Calculated properties

With r2SCAN meta-GGA, we obtain for the (010) AgGeSbSe₃ surface [Cc, No. 9] an IP of 5.3 eV.
With r2SCAN meta-GGA, we obtain for Al₄Mg₂Ca₃Si₄P₂ [C2/m, No. 12] a modulus of elasticity in tension of 116 GPa.
Calculations on Pd₂Mn [Pnma, No. 62] with r2SCAN meta-GGA yield a heat of formation of -0.5 eV/atom.
With HSE06 hybrid DFT, we obtain for CdAg₂GeTe₄ [I-4, No. 82] a calculated minimum vertical gap between the valence and conduction bands of 0.79 eV.